Calculated properties

delta-Pd2Al3, (0001)-oriented surface, 5.2 Å thick film by r2SCAN (remark: doubtful: it includes the strain energy of another functional's geometry) => surface energy 1.52 J/m2
LaRu2Cd2B (P4/mmm), Ir substituting for Ru, 1 in 8 by PBEsol => lattice constant a 4.250 Å, lattice constant c 5.954 Å, mean distance from the doped site to its 2 nearest neighbours 2.132 Å, change in volume per atom 0.053 %
TiSnS4 (P2/m), isolated sheet, 4 layers thick by r2SCAN => computed band gap 0.00 eV
hP12-WB2 (P63/mmc), O substituting for B (site 3 of 3), 4.17% O by PBEsol => density of states within about 0.4 eV of the Fermi level 0.301 states/eV per atom
GaAl4As5 (Imm2), (100)-oriented surface, 6.0 Å thick film by PBE (remark: doubtful: it includes the strain energy of another functional's geometry) => surface energy 0.73 J/m2
AlIn3P2O10 (P1) by SevenNet-l3i5+D3(BJ) (machine-learned potential) => formation energy -2.06 eV/atom
InBiPBr, isolated sheet, in-plane strain εxx = εyy = +2% by PBEsol (remark: doubtful) => ionization potential 4.87 eV
LiMg3 (Fm-3m) by PBEsol => computed band gap 0.00 eV
NiAl2 (P-3m1) by LDA => density of states within about 0.4 eV of the Fermi level 0.414 states/eV per atom
InBAs2 (P3m1), neutral O at an interstitial site, 36-atom supercell, referenced to the pure elements by PBEsol => formation energy -1.47 eV
BaMg14Ga (Amm2), Sn substituting for Mg (site 2 of 7), 1.79% Sn by LDA => density of states within about 0.4 eV of the Fermi level 0.478 states/eV per atom
K3Sb (P6_3/mmc), (0001)-oriented surface, 21.4 Å thick film by LDA (remark: doubtful: it includes the strain energy of another functional's geometry) => surface energy 0.24 J/m2
GeSiO4 (I41md), Sb substituting for Ge, 1 in 6 by PBEsol => lattice constant a 6.172 Å, lattice constant c 5.657 Å, mean distance from the doped site to its 6 nearest neighbours 2.035 Å, change in volume per atom 4.082 %
HfW2CrN2 (P4mm), (110) surface, 4.3 Å film by PBEsol (remark: doubtful: it includes the strain energy of another functional's geometry) => surface energy 2.38 J/m2
Ti2GeO6 (C2) by PBE0 => computed band gap 6.21 eV
HfSn, thin (11-20)-oriented layer, thickness ≈ 8 Å, Li substituted for the outermost Hf by PBEsol => work function 3.56 eV
Janus SnSSe, isolated sheet, 4 layers thick by HSE06 (remark: doubtful: the run may have ended in a false, metastable or unconverged electronic or spin state) => ionization potential 6.79 eV
Ca2AgGe (Amm2) by PET-OMAD-S (machine-learned potential) => shear modulus (Hill average) 18.31 GPa, Young's modulus (Hill average) 47.42 GPa, Poisson's ratio (Hill average) 0.295, longitudinal speed of sound in a polycrystal 3.803 km/s, transverse speed of sound in a polycrystal 2.051 km/s, elastic Debye temperature 233.5 K
Te2Se (C2), (100)-oriented surface, 10.8 Å thick film by PBE+D3 => ionization potential 4.77 eV
zinc-blende SnGe, (110)-oriented surface, H-capped slab of thickness 8.6 Å by PBE+SOC => ionization potential 4.46 eV
P2O5 (Fdd2), neutral vacant O site (site 2 of 3), calculated in a cell of 42 atoms by PBEsol => computed widest gap near the Fermi level 3.801 eV, computed gap between filled and empty levels 3.801 eV [measured: undoped P2O5 (amorphous): optical gap = 8.6 eV (UV absorption edge)]
Al3InGa4O12 (P-3m1) by HSE06@PBE => computed band gap 3.72 eV
TlGaSSe (P3m1), isolated sheet, 1 ML by PBEsol+D3 => computed band gap 0.36 eV
Hf2ZrSnO8 (Pmmm) by PBEsol => mean electronic relative permittivity 4.729, long-wavelength refractive index (mean over directions) 2.175